Simulation summary

- SrAs2O6 (P-31m): G0W0@r2SCAN calculated G0W0 quasiparticle gap used in the ionisation rate calculation 6.56 eV, onset energy of fast impact ionization for holes (G0W0) 8.5 eV, hot-electron lifetime 15 eV above the conduction band edge (G0W0) 4.02 fs
- zinc zirconium chloride (ZnZrCl6) (P-31c): G0W0@r2SCAN calculated G0W0 quasiparticle gap used in the ionisation rate calculation 5.79 eV, onset energy of fast impact ionization for holes (G0W0) 13.6 eV, hot-electron lifetime 15 eV above the conduction band edge (G0W0) 1.33 fs
- zirconium tantalum oxide (ZrTaO4) (C2/m): G0W0@r2SCAN calculated G0W0 quasiparticle gap used in the ionisation rate calculation 1.53 eV, hot-electron lifetime 15 eV above the conduction band edge (G0W0) 1.01 fs